First-principles data

Tl3VO4 (space group I-43m, no. 217) was studied in the Bethe-Salpeter equation (on r2SCAN's bands), where its S_1 exciton binding energy (BSE) equals 0.287 eV, its energy of the first bright exciton relative to the lowest singlet exciton equals 0.000 meV, its total oscillator strength f_tot of the first bright exciton equals 8.58 per nm³, its oscillator strength f of the lowest-energy bright exciton, maximized over light polarization equals 8.6 per nm³ and its exciton singlet–triplet splitting equals 208.2 meV.
Within the Bethe-Salpeter equation (on r2SCAN's bands), Na2(NO3)(OH) (space group Cm, no. 8) is found to have a S_1 exciton binding energy (BSE) of 3.924 eV, an energy of the first bright exciton relative to the lowest singlet exciton of 2177 meV, a total oscillator strength f_tot of the first bright exciton of 0.62 per nm³ and an exciton singlet–triplet splitting of 420.5 meV.